Computed values

crystal  space group  expt.  method  result
orthorhombic VRbS3  Cmc2_1  -  r2SCAN+rVV10  energy above the ground-state hull 37 meV atom⁻¹; cohesive energy 4.14 eV per atom; density 3.11 g/cc
Tl2MnCrBr6  I4/m  -  r2SCAN+U+rVV10  volume per atom 28.7 Å³ per atom
orthorhombic SnPtNd  Pnma  -  r2SCAN meta-GGA  nearest-neighbour bond length d(Pt–Sn) 2.72 Å; nearest-neighbour bond length d(Nd–Pt) 3.10 Å
Y3RhO  Cmcm  -  r2SCAN meta-GGA  n(Y 4d) per atom summed over filled states 1.8; centroid of the occupied Y 4d PDOS (E_F = 0) -2.09 eV; n(Rh 4d) per atom summed over filled states 8.4; centroid of the occupied Rh 4d PDOS (E_F = 0) -2.55 eV; n(O 2p) per atom summed over filled states 4.9; centroid of the occupied O 2p PDOS (E_F = 0) -5.58 eV
monoclinic C21H15FO2  P2_1  -  r2SCAN+rVV10  effective mass of electrons at an angle of 4° to [10−1] 6.8 m₀; effective mass of electrons at an angle of 19° to [101] 10 m₀; conduction-band effective mass along b 32 m₀
triclinic Cr2Li5N5  P-1  -  r2SCAN meta-GGA  Cr 3d contribution to N(E_F) in states per eV per Cr atom 0.33; N 2p contribution to N(E_F) in states per eV per N atom 0.10
tetragonal Ag2Se  P4/nmm  Ag2Se (P212121): Debye temperature = 141 K (298 K)  r2SCAN+rVV10  bulk modulus divided by modulus of rigidity 2.58; longitudinal sound velocity 2.68 km/s; transverse sound velocity 1.35 km/s; mean acoustic wave velocity 1.52 km/s; Debye temperature 158 K; theoretical minimum κ_L 0.37 W/mK
tetragonal Zn3Fe4  I4/mmm  -  r2SCAN meta-GGA  average QTAIM atomic volume of Fe 12.1 Å^3; average QTAIM atomic volume of Zn 13.3 Å^3
La8YMg2  C2/m  -  r2SCAN meta-GGA  g(E_F) 1.13 per eV per atom
orthorhombic C2H4AlCl4Cu  Pna2_1  -  r2SCAN+rVV10 shifted to the HSE06 gap  refractive index n_a at 589 nm 1.71; refractive index along the b axis at 589 nm 1.73; c-axis refractive index at 589 nm 1.67
orthorhombic Pb2PtNa  Cmcm  -  r2SCAN meta-GGA  computed band gap including spin-orbit coupling 0.00 eV
monoclinic Rh2Ca3As4  C2/m  -  r2SCAN meta-GGA  average QTAIM atomic volume of Ca 13.8 Å^3; average QTAIM atomic volume of Rh 20.0 Å^3; average QTAIM atomic volume of As 26.5 Å^3
monoclinic TaMn2Na2Se6  C2/m  -  r2SCAN meta-GGA  N(E_F) with SOC 0.15 per eV per atom
tetragonal Mg14YCa  P4/mmm  -  r2SCAN meta-GGA  volume per atom 24.1 Å³ per atom
Ag5PdSe5  C2/m  -  r2SCAN meta-GGA  formation energy -0.12 eV per atom
RhPb2  I4/mcm  -  r2SCAN meta-GGA  ε″ (interband, 3 eV) 17; ε″ (interband, 5 eV) 7.7
tetragonal Pd4ZrHf2Sb4  I-42m  -  r2SCAN meta-GGA  Zr NQCC (absolute value) 7.77 MHz; highest zero-field quadrupole resonance frequency of the Zr nuclei 2.33 MHz
monoclinic AuPd2Nb  Pm  -  r2SCAN meta-GGA  g(E_F) 0.57 per eV per atom
triclinic MoPaLi2O6  P-1  -  r2SCAN meta-GGA  Mo spin moment magnitude (with SOC) 0.48 Bohr magnetons; net spin magnetic moment including spin–orbit interaction 0.99 μB per formula unit
cubic CrN  -  -  r2SCAN meta-GGA  electron effective mass m* 0.22 m₀
orthorhombic Ga3La2Ge  Pmm2  -  r2SCAN meta-GGA  real part ε_1 of the complex permittivity for 633 nm light -3.8; imaginary part of the relative permittivity at 633 nm 17
trigonal PbCe2At2  P-3m1  -  r2SCAN+rVV10  Ce spin moment magnitude (with SOC) 1.06 Bohr magnetons
monoclinic Fe3YGe2  C2/m  -  r2SCAN meta-GGA  magnetization 0.91 T; spin polarization ratio at the Fermi level 0.0 %
triclinic Al3Ag2  P-1  -  r2SCAN meta-GGA  unscreened Drude plasma energy 7.44 eV; minimum unscreened plasma energy over polarizations 7.05 eV; energy of the lowest-lying plasmon 14.76 eV; −ε_1/ε_2 at 633 nm 1.3; opaque-surface solar absorptance α_sol 18 %; daylight transmittance of a 10 nm film 18 %